Computed values

Co6H (R-3m, No. 166)
functional: DFT (r2SCAN)
magnetization M: 1.52 μB/atom

CuMn2O5 (P-1)
functional: r²SCAN+U
E_f: -1.56 eV per atom

GaSbO3 (R-3, No. 148)
functional: r²SCAN+D4
E_f: -1.76 eV per atom

Ge9As2Te9 (Cm, No. 8)
functional: hybrid DFT (HSE06)
computed energy gap: 0.31 eV

Th3Bi4 (I-43d, No. 220)
functional: r²SCAN+rVV10
calculated density: 11.45 g/cm3
energy above the convex hull of competing phases: -98 meV atom⁻¹
E_coh: 4.99 eV per atom

L21 ScPt2In
functional: DFT-PBE
computed energy gap: 0.00 eV

BaSrCaP2 (Cmc21, No. 36)
functional: r²SCANh
magnetization M: 0.00 μB/atom

La5NiPb3 (P63/mcm, No. 193)
functional: DFT (r2SCAN)
E_f: -0.68 eV per atom

YH (P-3m1, No. 164)
functional: DFT-PBE
magnetization M: 0.00 μB/atom

YbOBr (P4/nmm, No. 129)
functional: DFT (r2SCAN)
E_f: -2.83 eV per atom

Mo5FeB2 (I4/mcm)
functional: DFT (r2SCAN)
largest atom-resolved magnetic moment: 2.27 Bohr magnetons
magnetization: 0.00 T
Fermi-level spin polarization magnitude: 0.0 %
energy of the lowest non-ferromagnetic order relative to the ferromagnetic state: -45 meV per magnetic atom

CsNiCrF6 (Imma, No. 74)
functional: DFT (r2SCAN)
E_f: -2.88 eV per atom